Calculated properties

We ran r2SCAN, harmonic on monoclinic Sc2PtGe in P2_1/m and found that its 1D u_rms(Ge) at 298 K (r2SCAN) is 0.0974 angstrom.
When LaIrGe in I41md is calculated with r2SCAN, harmonic, the 1D u_rms(Ge) at 298 K (r2SCAN) is 0.0948 angstrom.
When tetragonal ScZn2Ge in P4/mmm is calculated with r2SCAN, harmonic, the 1D u_rms(Ge) at 298 K (r2SCAN) is 0.0844 angstrom.
When LaIrGe3 in I4mm is calculated with r2SCAN, harmonic, the 1D u_rms(Ge) at 298 K (r2SCAN) is 0.0831 angstrom.
We ran r2SCAN, harmonic on tetragonal ErCu4Ge2 in P4_2/mnm and found that its 1D u_rms(Ge) at 298 K (r2SCAN) is 0.0814 angstrom.